formula & symmetry & case & method & remark & result & expt. \\
\hline
α-Mg3N2 & - & temperature: 300 & r²SCAN & - & lattice thermal conductivity along the most conductive direction at 300 K (BTE, r2SCAN) 14.47 W/mK; direction-averaged phonon thermal conductivity of the isotopically pure crystal at 300 K from the Boltzmann transport equation with r2SCAN 14.93 W/mK; 4-phonon to total scattering rate ratio for heat-carrying modes (phonon BTE, r2SCAN, 300 K) 1.7 %; phonon mean free path at which the normalized cumulative κ_L reaches 0.5 (BTE with r2SCAN, T = 300 K) 68.8 nm; κ_L along a at 300 K (BTE, r2SCAN) 14.47 W/mK; lattice contribution to the thermal conductivity along b at 300 K (Boltzmann transport, r2SCAN meta-GGA) 14.47 W/mK & - \\
Zr3N2 & R-3c & (10-10) surface & r²SCAN & - & γ_surf 2.29 J m⁻² & - \\
HgCd2ZnSb4 & P2_1, #4 & - & r²SCAN & - & incompressibility 45 GPa & - \\
CaMg2WN4 & Pmn2_1, #31 & - & r²SCAN, for one domain at 0 K & - & magnitude of d_33 along [001] 15.0 pC/N & - \\
BiTaNb2S6 & P6_322, #182 & temperature: 300 & r²SCAN & - & lattice thermal conductivity along the most conductive direction at 300 K (BTE, r2SCAN) 6.85 W/mK; direction-averaged phonon thermal conductivity of the isotopically pure crystal at 300 K from the Boltzmann transport equation with r2SCAN 5.65 W/mK; 4-phonon to total scattering rate ratio for heat-carrying modes (phonon BTE, r2SCAN, 300 K) 5.7 %; phonon mean free path at which the normalized cumulative κ_L reaches 0.5 (BTE with r2SCAN, T = 300 K) 42.6 nm; κ_L along a at 300 K (BTE, r2SCAN) 6.85 W/mK; lattice contribution to the thermal conductivity along b at 300 K (Boltzmann transport, r2SCAN meta-GGA) 6.85 W/mK & - \\
Mo4ReSi3(301) surface & I4/mcm, #140 & - & r²SCAN & - & γ_surf 2.57 J m⁻² & - \\
Ti2Nb2V3Zn5 & P-6m2 & - & r²SCAN & the magnetic order is undecided & maximum atomic magnetic moment μ_max 0.56 μB; μ_0M_s 0.11 T; magnitude of the spin polarization at the Fermi level 10 %; energetic preference for ferromagnetism over the lowest-lying alternative ordering 0.0 meV per magnetic atom & - \\
K2N & Fmmm, #69 & - & optB86b-vdW & - & formation energy from the elements -0.06 eV per atom & - \\
TiV2O6 & C2/m, #12 & - & r²SCAN+U & - & formation energy from the elements -2.74 eV per atom & - \\
BaSnIr2O6 & R-3, #148 & - & HSE & - & net magnetic moment μ 0.00 Bohr magnetons per atom & - \\
Cs2NaPt3IrTe6 & R-3m & temperature: 300, bands: hse06, carriers: holes, doping: 19 & r²SCAN's bands fitted to HSE06's (with spin-orbit coupling) & - & electronic band gap used (HSE06 hybrid functional, spin-orbit effects included) 1.43 eV & - \\
HfTa3O6 & R-3, #148 & - & HSE & - & calculated E_g (direct) 2.21 eV & - \\
TlGa2I3 & P21/m & - & HSE & - & calculated band gap E_g 2.24 eV & - \\
La2C3 & I-43d, #220 & - & r²SCAN & - & crystallographic density D_x 6.04 g/cc; formation energy with respect to competing phases 14 meV atom⁻¹; atomization energy per atom 6.44 eV per atom; electronic density of states at the Fermi level N(E_F) 0.46 per eV per atom & density = 6.08 g/cm³ \\
TiV10RuSi4 & I-42m, #121 & - & r²SCAN & - & formation energy from the elements -0.55 eV per atom & - \\
Au & P-3c1, #165 & - & r²SCAN, harmonic & - & frequency of the lowest-lying optic mode at the Brillouin-zone centre (r²SCAN, imaginary taken as negative) 9 cm⁻¹; highest zone-centre mode frequency from r²SCAN, neglecting LO–TO splitting 141 cm⁻¹; r2SCAN minimum phonon frequency ω_min over cell-doubling modes (< 0 if imaginary) 5 cm⁻¹; largest imaginary phonon frequency (r2SCAN, given as negative, 0 if none) 0 cm⁻¹; max. phonon freq. (r2SCAN) 147 cm⁻¹; avg. phonon freq. (DFT, r2SCAN) 83 cm⁻¹ & - \\